Computed values

[r2SCAN on HSE06 geometries] monoclinic zirconium oxide in P21/c, monoclinic, Pt atom occupying a Zr lattice site (Pt(Zr)), charge -3, spin 1/2, about C1 symmetry, nucleus: Pt with 4 O at 2.02 to 2.33 Å and 1 Zr at 2.79 Å, part of the defect and with the most spin (remark: transition-metal guests' couplings missed their lab check; this charge is never the stable one; the orbital term is left out, and may be large; in a test radical the isotropic part was over 25% off the all-electron value): b(¹⁹⁵Pt) (A∥ = a_iso + 2b) = -196 MHz
[r2SCAN on HSE06 geometries] tetragonal strontium titanium oxide in I4/mcm, tetragonal, Pt atom occupying a Ti lattice site (Pt(Ti)), charge -1, spin 1/2, about C1 symmetry, nucleus: Pt with 6 O at 2.00 to 2.17 Å, part of the defect and with the most spin (remark: transition-metal guests' couplings missed their lab check; some of the distortion may be the host's own; the orbital term is left out, and may be large; in a test radical the isotropic part was over 25% off the all-electron value): b(¹⁹⁵Pt) (A∥ = a_iso + 2b) = 214 MHz